First-principles data

hybrid DFT (HSE06) predicts that the V_O–Mg_In pair in bixbyite In2O3 (Ia-3) (charge +2, spin 1/2, on the In site with 6 O at a mean 2.19 Å, about C1 symmetry, nucleus: In with 6 O at 2.11 to 2.27 Å, 2.27 Å from the atom with the most spin) has an indium-115 quadrupole coupling constant eQV_zz/h of 170 MHz, an EFG asymmetry parameter η of 0.58, a N↑ − N↓ in the atom's Voronoi cell of -0.005 electrons, a s-projected spin magnetization within the atom's PAW sphere of -0.003 electrons and a PAW-sphere p spin population of the atom of -0.004 electrons.